Computed values

compound	symmetry	case	functional	remark	result
ZnHfN2	R-3m	(11-20) surface, 8.3 Å film	r2SCAN	-	electron affinity (EA) 2.68 eV
PdSe2	Pa-3	W substituting for Pd, 1 in 8	r2SCAN+SOC	-	near-Fermi-level density of states (DOS, window half-width ≈ 0.4 eV) 0.562 states/eV per atom
KBa2BiO5	Immm	N substituting for O (next to 1 Bi), 1 in 20	HSE06	-	substitution energy 4.89 eV
Na2LiScCl6 (sodium lithium scandium chloride)	R3	cadmium incorporated on the sodium sublattice (CdNa) (site 2 of 2), substitution level 1/6	PBEsol	-	total spin magnetic moment of the cell 1 μ_B; maximum site-projected spin moment 0.366 μ_B
cubic perovskite SrFeO3	Pm-3m	ruthenium incorporated on the iron sublattice (RuFe), substitution level 1/7	r2SCAN+rVV10	-	near-Fermi-level density of states (DOS, window half-width ≈ 0.4 eV) 0.172 states/eV per atom; spin polarization near the Fermi level 5.32 %; total spin magnetic moment of the cell 26.89 μ_B; maximum site-projected spin moment 3.345 μ_B
Fe9PtNi2 intermetallic	P4/mmm	-	r2SCAN	-	near-Fermi-level density of states (DOS, window half-width ≈ 0.4 eV) 0.667 states/eV per atom; spin polarization near the Fermi level -61.32 %; maximum site-projected spin moment 2.974 μ_B
MgCdS2	-	(010) film, about 13 Å thick	MS1	-	ionization potential 5.39 eV
NaSrVF6	P312	neutral V interstitial, 27-atom cell, from the pure elements	PBEsol	-	formation energy 2.75 eV
MgBe2N2 (magnesium beryllium nitride)	P-3m1	(10-11) surface plane, film thickness 6.8 Å	HISS	-	ionization potential 5.15 eV
InAlSe2 (indium aluminum selenide)	P-1	(010) surface plane, film thickness 15.1 Å	HSE06	-	calculated smallest direct gap 1.882 eV
Ga1 In3 Se2 Te2	R3m	neutral tellurium monovacancy (VTe) (site 1 of 2), supercell size: 32 atoms, reference: pure elements	r2SCAN+D3(BJ)	-	formation energy 2.00 eV
monoclinic InVO4	C2/m	manganese incorporated on the indium sublattice (Mn_In) (site 2 of 2), substitution level 1/4	PBEsol	-	calculated E_gap (HOMO-LUMO) 0.329 eV
Rb2PdAgF6 (rubidium palladium silver fluoride)	I4/mmm	neutral fluorine monovacancy (VF) (site 2 of 2), supercell size: 30 atoms, reference: pure elements	SG4	doubtful: it includes the strain energy of another functional's geometry	formation energy 2.61 eV
SrAg2Zn intermetallic	R-3m	neutral zinc monovacancy (VZn), 32-atom supercell	LDA	-	near-Fermi-level density of states (DOS, window half-width ≈ 0.4 eV) 0.415 states/eV per atom
Li2MgZnN2 (lithium magnesium zinc nitride)	R3m	neutral magnesium monovacancy (VMg), supercell size: 24 atoms, reference: pure elements	HSE06	doubtful: it includes the strain energy of another functional's geometry	formation energy 5.37 eV
Ta4NbTe4	I4/m	-	HSE06	-	enthalpy of formation -0.29 eV per atom